compound	space group	case	functional	remark	result
monoclinic cesium hafnium oxide Cs₂HfO₃	P2₁/c	-	MACE-MPA-0 (machine-learned potential)	-	V/N 26.9 A^3/atom
trigonal calcium gold zinc antimonide Ca₃Au₂Zn₂Sb₄	P3̄m1	-	r²SCAN	-	formation energy from the elements -0.75 eV per atom
hexagonal MgSnSSe	P6₃mc	-	HSE	-	computed lowest direct band-gap energy E_dir 2.400 eV; median of the optical transition energies 5.123 eV
ZnAl2SnO6	R3	R3 order with 46% unlike pairs	r²SCAN	-	V/N 9.9 A^3/atom
monoclinic thallium zinc iodide TlZn₂I₅	C2	using the CsZn₂I₅ cell parameters	LDA	-	conduction-band effective mass 0.83 m_e
rhombohedral CdZn₄S₂Se₃	R3m	-1.2% (0001) biaxial strain	optPBE-vdW	-	conduction-band effective mass 0.11 m_e
orthorhombic Cu₂ZnSnSeTe₃	Ama2	-	r²SCAN	-	D(E) averaged from about 0.4 eV below to about 0.4 eV above E_F 0.128 states/eV per atom
hexagonal Y₃NiZn₂Al₃ intermetallic	P6̄2m	-	LAK	doubtful: it includes the strain energy of another functional's geometry	formation energy from the elements -0.54 eV per atom
monoclinic C₂H₃AgClN	P2₁/m	under an applied pressure of 0.5 GPa	r²SCAN+D3(BJ)	-	computed lowest direct band-gap energy E_dir 3.435 eV
tetragonal platinum indium germanide Pt₅InGe	P4/mmm	+1.5% biaxial (001) strain at constant perpendicular cell length	HSE	-	computed VBM–CBM gap 0.00 eV
orthorhombic Sc₄AsTeSeS	Imma	Imma chemical order, 100% hetero-pairs	LDA	-	D(E) averaged from about 0.4 eV below to about 0.4 eV above E_F 0.435 states/eV per atom; Hill-averaged shear modulus G_H 58.47 GPa; polycrystalline Young's modulus (Hill) 146.1 GPa; energy relative to the ordered P2/m structure 2.547 meV atom⁻¹; Hill-averaged Poisson ratio 0.250; polycrystalline longitudinal sound velocity 5.772 km/s
rhombohedral NbAl₅ intermetallic	R32	-	MACE-MPA-0 (machine-learned potential)	-	B_0 131 GPa
NaHSe	P4/nmm	-	M06-HF	-	computed VBM–CBM gap 7.95 eV
InPbIO6	P312	-	GGA-PBEsol	-	direction-averaged hole mass m_h (harmonic mean) 0.645 m_e; Hill-averaged shear modulus G_H 36.22 GPa; polycrystalline Young's modulus (Hill) 96.02 GPa; C11 186.9 GPa; C12 109.7 GPa
monoclinic SnGe₄C	Cm	-	PET-OMAD-S (machine-learned potential)	-	formation energy from the elements 0.36 eV per atom
rhombohedral Nb₂W₅ intermetallic	R3̄m	+1% (112̄0) biaxial strain	r²SCAN	-	c lattice constant 19.67 Å; density 15.76 g/cc; mean NN distance 2.745 Å; shortest Nb nearest-neighbour distance 2.766 Å; maximum first-shell Nb–neighbour separation r_max 2.858 Å; (112̄0) out-of-plane strain -0.904 %
tetragonal PtPd₂In intermetallic	P4/mmm	-	rMS-RPBEl	-	V/N 15.9 A^3/atom
rhombohedral magnesium aluminum oxide MgAl₁₀O₁₆	R3m	-1.6% strain applied along the [11̄00] axis	r²SCAN	-	E(ε) − E(0) 2.630 meV atom⁻¹; longitudinal stress in uniaxial tension (+) or compression (−) -5.449 GPa
SbAlPAs	I41md	-	LDA	-	computed VBM–CBM gap 0.00 eV
rhombohedral TaWCo₃Cu intermetallic	R3m	-	LDA	doubtful: the result may owe much to the strain of another method's geometry	D(E) averaged from about 0.2 eV below to about 0.2 eV above E_F 1.606 states/eV per atom; spin polarisation near the Fermi level -6.54 %; maximum site-projected spin moment 0.234 μB
tetragonal FeRh₄Zn₂Sn intermetallic	P4/mmm	-	LDA	-	B_0 224 GPa
rhombohedral Pb₇STe₆	R3̄m	-	GFN1-xTB (tight binding)	-	V/N 29.0 A^3/atom
Rb2NiPbO4	P2/m	-	HSE	-	conduction-band effective mass 0.37 m_e
tetragonal strontium cadmium oxide Sr₂CdO₃	I4/mmm	-	r²SCAN	doubtful	direction-averaged hole mass m_h (harmonic mean) 1.345 m_e
Ni2Cu3	Immm	-1% biaxial strain in the (100) plane	GGA-PBEsol	-	D(E) averaged from about 0.2 eV below to about 0.2 eV above E_F 1.027 states/eV per atom; maximum site-projected spin moment 0.000 μB; E(ε) − E(0) 2.366 meV atom⁻¹; mean in-plane normal stress in the tension-positive convention -3.569 GPa
monoclinic Mg₅SnSTeSe₄	Cm	-	GGA-PBEsol	-	V/N 21.9 A^3/atom
C15 CaNi2	Fd-3m	-	MACE-MPA-0 (machine-learned potential)	-	V/N 15.5 A^3/atom
orthorhombic SiI₃F	Pnma	under an applied pressure of 4.5 GPa	r²SCAN+D3(BJ)	doubtful	conduction-band effective mass 0.73 m_e
tetragonal Fe₄PtPd₃ intermetallic	P4/mmm	-	HSE	-	computed VBM–CBM gap 0.00 eV
trigonal cesium mercury thallium chloride CsHgTlCl₆	P312	-	HSEsol	-	computed lowest direct band-gap energy E_dir 3.338 eV
hexagonal manganese bismuth phosphide Mn₆Bi₂P	P6̄2m	-	r²SCAN	-	net spin moment 2.34 μB per atom
rhombohedral Ir₂Co₅ intermetallic	R3̄m	-	PBEsol+DMFT	doubtful: differences from other cells or methods may come from unequal k-meshes, smearings or other settings	maximum dynamically screened moment of a d shell in the paramagnetic state 0.792 μB; max. d-shell μ_inst 1.631 μB; m*/m_band 1.950